Computed values

aluminum arsenide (AlAs), vanadium replacing Al, charge q = 0, 2S = 2 / DFT (PBEsol) / distance between V and its 4 nearest As neighbours: 2.44 Å / radial force constant k_r between V and each of its 4 nearest As neighbours: 6.9 eV/Å²
gas-phase dissociation GaMe(OMe)2⁺ (rearranged) → GaMe(OMe)⁺ + OCH3 / ωB97M-V//ωB97X-D3(BJ) (remark: not checked against measurements) / fragmentation energy at 0 K: 1.83 eV
reaction CH3* → CH2* + H* on Al/Ni-terminated NiAl(110) precovered with 8.5 CH3 per nm², surface cell area 0.94 nm² / r2SCAN+rVV10//rev-vdW-DF2 (remark: the same calculation in rev-vdW-DF2 missed its lab check on clean surfaces' barriers; the layer rearranges into a higher form than its reference, and a lower one may exist) / activation barrier relative to the adsorbed reactant: 0.89 eV / E_a of the reverse step, with the products adsorbed apart as the reference: 0.53 eV / ΔE_a,app (covered − clean), with gas-phase reference states: 0.98 eV
extra H atom at an interstitial site near the amorphous Al2O3/amorphous SiO2 interface, distance to interface 1 = 5.1 Å, in a-SiO2, CN(O) = 1 at q = +1, CN(Si) = 1 at q = -1, E_F - E_VBM(a-Al2O3) = 0, μ referenced to H2 molecules / HSE06 hybrid DFT (remark: one site in one model; not checked against measurements) / ΔE_f, charge state 0: 2.27 eV
formation of the loosely bound complex HfF3(AsH3)⁻ and a free F atom by DEA to HfF4(AsH3) in the gas phase / PBE0-D3(BJ)//ωB97X-D3(BJ) (remark: not checked against measurements) / E_th (thermochemical, 0 K): 5.80 eV
CH2C(O)CHC(CH)O* dissociation to CH2C(O)CHC(C)O* + H* at the (0001) surface of cobalt / rev-vdW-DF2 (remark: not checked against measurements) / surface reaction energy ΔE, each adsorbate in its own cell: 0.07 eV
orthorhombic-phase (100) Hf0.5Zr0.5O2 on top of a-Al2O3, Al atom (bonded to 5 O at 1.81 to 1.98 Å; 2.3 Å into the amorphous Al2O3 from the interface) in a stack / PBEsol ΔSCF on HSE06 geometries (remark: atoms' shifts narrowly missed their lab check; one small model of the interface; the alloy is an ordered stand-in; the frozen core made Al's shifts 12% off in test molecules) / Al 2p XPS peak shift towards higher binding energy from the average position inside the amorphous Al2O3: 0.50 eV / initial-state (IS) term of the Al 2p core-level shift (CLS) with the mean line inside the amorphous Al2O3 taken as zero: 0.62 eV / final-state (relaxation) component of the Al 2p chemical shift referenced to the mean peak position inside the amorphous Al2O3: -0.12 eV
gas-phase dissociative ionization e⁻ + TeH(NEtMe) → TeH⁺ + NEtMe + 2 e⁻ / PBE0-D3(BJ)//ωB97X-D3(BJ) (remark: not checked against measurements) / E_th (thermochemical, 0 K): 10.63 eV
In-Ga-O in the amorphous phase (In:Ga at. ratio 1:2), Ga atom (bonded to 5 O; 3.85 Å from the defect) at an O vacancy holding one H (charge +1; as H on metal; the missing O was bonded to 1 In and 2 Ga; nearest metals Ga at 1.9 Å, Ga at 2.0 Å, In at 2.3 Å, In at 3.3 Å and Ga at 3.5 Å) / r2SCAN meta-GGA (remark: not checked against measurements; a learned potential made the glass; without the cell's charged background, about 0.2 eV higher per unit of positive charge; with the core hole its sign may differ) / Ga 1s XPS binding energy shift (initial-state approximation) referenced to the mean of all Ga sites in the defect-free film: 0.01 eV / initial-state ΔBE(Ga 1s) vs. the same atom without the defect: 0.00 eV
bare amorphous Al2O3, Al atom (in C2H6Al; bonded to 2 C, and to 2 O of the surface) of reacted AlMe3 (split into C2H6Al (on Al and O) and CH3 (on Al)), coverage 0.90 per nm² / r2SCAN ΔSCF on r2SCAN+rVV10 geometries (remark: not checked against measurements; one small patch, and a learned potential made the glass; other products may be lower) / XPS chemical shift of Al 2p3/2 with respect to Al bound to 3 C in gaseous trimethylaluminium: 0.70 eV / initial-state part of the Al 2p3/2 shift (relative to Al bonded to 3 C in gaseous AlMe3): 1.68 eV / final-state (screening) part of the Al 2p3/2 shift (relative to Al bonded to 3 C in gaseous AlMe3): -0.98 eV
4H-silicon carbide (P6_3mc, no. 186), defect pair of the H interstitial and the O interstitial, 4H polytype, charge 0, spin 1/2, about C1 symmetry, nucleus: O with 1 C at 1.41 Å and 2 Si at 1.73 to 1.87 Å, part of the defect, 1.87 Å from the atom with the most spin / PBEsol on HSE06 geometries (remark: this charge is never the stable one) / a_iso(¹⁷O): -61.9 MHz / A_dip(¹⁷O) (A∥ = A_iso + 2A_dip): -0.34 MHz / quadrupolar coupling constant χ of oxygen-17: 9.20 MHz / ∫(ρ↑ − ρ↓) dV over the atom's Voronoi cell: 0.012 electrons
single gas-phase pair of neutral Ar and Nb atoms, head-on impact, CM-frame energies, lowest electronic state obtained / scalar-relativistic ωB97M-V (remark: not checked against measurements) / minimum interatomic separation R_min in a collision at 1000 eV: 0.553 Å / minimum interatomic separation R_min in a collision at 3000 eV: 0.3786 Å